Simulation summary

crystal, space group, system, theory, energy relative to the unstrained cell [meV/atom], "mean in-plane stress, positive in tension [GPa]"
CuO, P42/mmc, "+1.5% biaxial strain in the (001) plane, other dimensions held", PET-OMat-S (machine-learned potential), 4.242, 3.941